{"formula": "gallium zinc oxide (amorphous, 1 Ga per 1 Zn)", "case": "Zn atom (bonded to 4 O; 3.57 Å from the defect) at an O vacancy holding two H (charge +2; as one H on metal and a hydroxyl; the missing O was bonded to 2 Ga and 1 Zn; nearest metals Ga at 1.7 Å, Ga at 2.1 Å, Zn at 2.2 Å, Zn at 3.3 Å and Zn at 3.5 Å)", "xc": "HSE06 on r2SCAN geometries", "remark": "such values missed their lab check; a learned potential made the glass", "⁶⁷Zn NMR quadrupolar coupling parameter C_Q [MHz]": -26.3}
{"formula": "O-doped InP (F-43m, 6.25% of P sites substituted, 1.2×10²¹ cm⁻³)", "case": "periodic neutral dopants, pristine r2SCAN+rVV10 cell", "xc": "r²SCAN", "remark": "not checked against measurements", "mean linear eigenstrain of the cell [%]": -0.729, "relative change in lattice parameter per unit dopant concentration [Å³]": -5.95, "calculated lattice-strain contribution to the doping-induced band gap change [eV]": 0.128}
{"formula": "a-In–Ga–Zn–O with cation ratio In:Ga:Zn = 2:1:2", "case": "O atom (bonded to 1 In, 1 Ga and 1 Zn; 2.37 Å from the defect) at an O vacancy holding two H (charge 0; as two H on metals; the missing O was bonded to 1 In, 1 Ga and 2 Zn; nearest metals Zn at 2.0 Å, Zn at 2.0 Å, Ga at 2.5 Å, In at 2.8 Å and Zn at 3.1 Å)", "xc": "HSE06 on r2SCAN geometries", "remark": "such values missed their lab check; a learned potential made the glass; includes a lasting rearrangement of the glass", "oxygen-17 quadrupolar coupling C_Q [MHz]": 5.67}
{"formula": "indium gallium oxide (amorphous, 2 In per 1 Ga)", "case": "In atom (bonded to 6 O at 2.10 to 2.45 Å), defect-free quenched configuration #2", "xc": "LAK on r2SCAN geometries", "remark": "such values missed their lab check, which had only other elements; a learned potential made the glass", "¹¹⁵In quadrupolar coupling constant C_Q [MHz]": -168}
{"formula": "bare Si(100)-p(2×2) buckled-dimer surface", "case": "etch step (*Si)2(*SiCl)SiCl → (*Si)2SiCl2 + *Si (Cl moving from its neighbour; once the site has reacted with 1 Cl2), A = 1.18 nm² per surface cell", "xc": "RPBE//r2SCAN+rVV10", "remark": "r2SCAN+rVV10 missed its lab check on barriers; the product is barely a minimum", "activation energy of the reverse reaction [eV]": -0.01}
{"formula": "monoclinic InGaZnO4", "sg": "P2/m", "case": "nitrogen interstitial, Ga and Zn ordered in rows, charge +1, spin 1, about Cs symmetry, nucleus: O with 1 Ga at 1.93 Å and 3 In at 2.19 to 2.23 Å, 2.66 Å from the atom with the most spin", "xc": "HSE", "remark": "this charge is never the stable one", "¹⁷O HFC principal value Aii (lowest in magnitude) [MHz]": -2.57, "oxygen-17 hyperfine interaction tensor eigenvalue with the middle absolute value [MHz]": -6.11, "¹⁷O HFC principal value Aii (greatest in magnitude) [MHz]": -9.08, "A_iso^core(¹⁷O) [MHz]": 2.54}
{"formula": "dehydrated surface of amorphous SiO2 bearing strained, exposed Si centers and 1.4 free OH groups per square nanometer", "case": "reaction BuSH → SBu* + H* (by S-H scission, opening one of the surface's Si-O bonds; BuSH = butanethiol), 1.45 nm² surface unit cell, gas-phase pressure of 10 Pa", "xc": "transition-state theory on ωB97M-V//r2SCAN+rVV10", "remark": "r2SCAN+rVV10 missed its lab check on sticking probabilities; one patch of a glass that a learned potential made; the product can fall back, so it assumes a further step that takes 1 s; the slab has a lower form", "log10(r_net / s⁻¹) per site at 150 °C, competing reactions neglected": 4.3, "log10(r_net / s⁻¹) per site at 250 °C, competing reactions neglected": 3.4, "log10(r_net / s⁻¹) per site at 350 °C, competing reactions neglected": 0.8, "log10(r_net / s⁻¹) per site at 450 °C, competing reactions neglected": -1.2}
{"formula": "one N atom replacing one O atom in a-Ga2O3", "case": "O site originally coordinated by three Ga atoms at 1.85, 1.85 and 1.96 Å", "xc": "DD-PBE0", "remark": "a learned potential made the glass; not checked against measurements, and a related check on crystals missed; a single hole may be bound too weakly; one site in one model", "effective U of the defect [eV]": 0.47}
{"formula": "Ti(OiPr)4 adsorbed on a free monolayer of MoS2", "case": "coverage 0.72 per nm², intact", "xc": "RPBE-D3//r2SCAN+rVV10", "remark": "not checked against measurements", "E_ads (negative for stable adsorption) [eV]": -1.05}
{"formula": "nitrided SiO2 on Si(001)", "case": "N atom (bonded to 2 Si at 1.62 to 1.63 Å with an angle of 130°; 0.0 Å from the defect's centre; 1.8 Å into the amorphous SiO2 from the interface) at an N dangling bond (backed by two Si) (charge -1; 1.8 Å into the amorphous SiO2 from the interface) in a stack", "xc": "HSE06 ΔSCF", "remark": "atoms' shifts narrowly missed their lab check; one small model of the interface", "B.E. of the N 1s photoelectron line w.r.t. Ev of Si, after calibration to one measured line [eV]": 394.34}
{"formula": "reaction cyclo[C(CF3)CHC(CF3)OSiHO]* → SiHOC(CF3)(CHC(CF3)(O))* on Ir(211)", "xc": "rev-vdW-DF2", "remark": "this method missed its lab check", "ETS − EIS, with the adsorbed reactant as initial state [eV]": 0.66}
{"formula": "EtNH2 adsorbed on fluorinated monoclinic HfO2(-111), with 18.3 F per nm²", "case": "adsorbed as the whole molecule, 0.76 per square nanometre", "xc": "r2SCAN+rVV10", "remark": "the surface is metastable, as it has a lower form; a bond of the surface opens", "shortest bond from adsorbate N to surface Hf [Å]": 2.35, "shortest N-H···F hydrogen bond length, from adsorbate H to acceptor F [Å]": 1.99, "maximum change in C–N bond length upon adsorption [Å]": 0.025, "maximum change in C–H bond length upon adsorption [Å]": -0.010}
{"formula": "4-layer WS2 slab in the AbA-BcB-CaC-AcA configuration", "case": "sites labeled bottom to top, uppercase for anions and lowercase for cations", "xc": "r2SCAN+rVV10", "Δz between the facing atomic planes of layers 1 and 2 (bottom layer = 1) [Å]": 3.129, "Δz between the facing atomic planes of layers 2 and 3 (bottom layer = 1) [Å]": 3.121, "Δz between the facing atomic planes of layers 3 and 4 (bottom layer = 1) [Å]": 3.137}
{"formula": "the Σ19 (532)[-111] symmetric tilt grain boundary in fcc Ag", "xc": "r²SCAN", "radius of the largest interstitial hole, to the nearest nucleus [Å]": 2.33}
{"formula": "uncovered (110) face of tantalum", "case": "C atom (in C8H10O2Ru; bonded to 3 H and C; one of 2 alike) of the adsorbed product of the step Ru(dmbd)(CO)3 → Ru(dmbd)(CO)2* + CO* (dmbd = 2,3-dimethylbutadiene), at a coverage of 0.81/nm²", "xc": "r2SCAN on r2SCAN+rVV10 geometries", "remark": "the product may have lower forms", "C Bader charge (ground state) [e]": 0.00}
{"formula": "diffusion of the Si vacancy along the coincidence interface of B20 CoSi(001) with Ti(0001)", "case": "matched at 6:15 surface cells, rotated by 0°, Ti strained by 3.4% and -0.5%", "xc": "GGA-PBEsol", "remark": "the same calculation in r2SCAN missed its lab check; an idealized interface; metastable, as the host can rebuild around the defect; not relaxed in its magnetic state; the interface was relaxed in a higher electronic state", "defect segregation energy with respect to bulk CoSi (negative = bound) [eV]": -0.91}
{"formula": "clean (110) facet of Mo", "case": "reaction HfCp(OMe)3 → Hf(C5H5)(OMe)2* + OMe* (HfCp(OMe)3 = (cyclopentadienyl)trimethoxohafnium), slab cell with a surface area of 1.12 nm²", "xc": "r2SCAN+rVV10", "remark": "this method missed its lab check on barriers", "transition-state energy relative to the adsorbed state [eV]": 0.50, "transition-state level, with the zero of energy at the separated reactants [eV]": -2.84}
{"formula": "rearranged form of bare C54-TiSi2(001), after adsorbing 3.8 H per nm²", "case": "reaction H(g) → H(surface), A = 1.57 nm² per surface cell", "xc": "r2SCAN+rVV10", "remark": "not checked against measurements", "average ΔE of reaction over the coverage range from zero to the present coverage [eV]": -2.55}
{"formula": "the reaction C2H4* → 2 CH2* on Al/Rh-terminated RhAl(110)", "xc": "harmonic transition-state theory on RPBE//rev-vdW-DF2", "log10 of the rate constant of the forward reaction in s⁻¹ at 200 °C": -8.3, "log10 of the rate constant of the forward reaction in s⁻¹ at 300 °C": -4.7, "log10 of the rate constant of the forward reaction in s⁻¹ at 400 °C": -2.1, "lg(k_rev/s⁻¹) at 300 °C, site-normalised, unit coverages": 7.4, "log10 of the fraction of gas-phase collisions with the surface that lead to reaction at 300 °C": -17.3}
{"formula": "lone Ir adatom on Ti-terminated TiN(111) with nothing else adsorbed", "xc": "rev-vdW-DF2", "remark": "the program warned about an electronic state", "shortest distance to an Ti atom at the transition state of the lowest-barrier hop [Å]": 2.34, "vertical distance above the clean surface's outermost atom at the saddle of the minimum-barrier hop [Å]": 1.80, "net atomic charge from Bader analysis at the saddle of the easiest hop [e]": -1.23, "absolute Hirshfeld spin moment of the adatom at the saddle point of the easiest hop [μB]": 0.04}
{"formula": "clean (111) facet of Cu", "case": "reaction HfCl4 → HfCl3* + Cl* at a full inhibitor layer of ethanol (bound by EtOH → C2H5O* + ½ H2; 4.7 per nm²), less one molecule per cell,, 1.48 nm² surface unit cell, gas-phase pressure of 10 Pa", "xc": "transition-state theory on rev-vdW-DF2//r2SCAN+rVV10", "remark": "not checked against measurements; the inhibitors move aside, over an unknown barrier; with estimated vibrations", "log10 of the backward rate constant (s⁻¹) at 250 °C": 11.5}
{"formula": "bixbyite Y2O3", "case": "fluorine-on-oxygen substitution, in the q = +1 charge state", "xc": "r²SCAN", "remark": "such values missed their lab check", "initial-state chemical shift of the O 1s binding energy with respect to the defect-free host, averaged over 4 atoms located 2.9 Å from the center of the defect [eV]": 0.37, "O 1s binding energy shift relative to defect-free bulk in the initial-state approximation (single atom 3.0 Å from the defect centre) [eV]": 0.36, "O 1s binding energy shift relative to defect-free bulk in the initial-state approximation (single atom 3.4 Å from the defect centre) [eV]": 0.29, "initial-state chemical shift of the O 1s binding energy with respect to the defect-free host, averaged over 3 atoms located 3.5 Å from the center of the defect [eV]": 0.30, "initial-state chemical shift of the O 1s binding energy with respect to the defect-free host, averaged over 2 atoms located 3.7 Å from the center of the defect [eV]": 0.28, "O 1s binding energy shift relative to defect-free bulk in the initial-state approximation (single atom 4.5 Å from the defect centre) [eV]": 0.37}
{"formula": "the gas-phase dissociation HfF2(NH2) → HfF2 + NH2", "xc": "B2GP-PLYP-D3(BJ)//ωB97X-D3(BJ)", "remark": "not checked against measurements; the spin-orbit correction may lower a closed shell slightly too much", "bond dissociation energy at 0 K [eV]": 4.42}
{"formula": "bare Ru(0001)", "case": "reaction Ru(chd)(CO)3 → C9H7O3Ru* + H* (by C-H scission; Ru(chd)(CO)3 = tricarbonyl(1,3-cyclohexadiene)ruthenium) at a full inhibitor layer of ethanol (bound by EtOH → C2H5O* + ½ H2; 5.7 per nm²), less one molecule per cell,, 1.57 nm² cell", "xc": "optB88-vdW//r2SCAN+rVV10", "remark": "not checked against measurements; an unconfirmed saddle; the inhibitors move aside, over an unknown barrier", "transition-state level, with the zero of energy at the separated reactants [eV]": 0.34, "transition-state energy relative to the adsorbed state [eV]": 1.22, "ΔETS = ETS(with inhibitor) − ETS(without inhibitor), best site on each surface [eV]": 2.48}